Calculations on a substitutional oxygen impurity at the nitrogen site paired with a substitutional calcium impurity at the aluminum site in 2H-aluminium nitride (charge +1, spin 1/2, about C1 symmetry, nucleus: N with 4 Al at 1.86 to 1.90 Å, 2.8 Å from the atom with the most spin) with r²SCAN on HSE06 geometries yield a ¹⁴N quadrupole coupling constant e²qQ/h of 0.21 MHz and a Voronoi spin population of the atom of 0.069 electrons.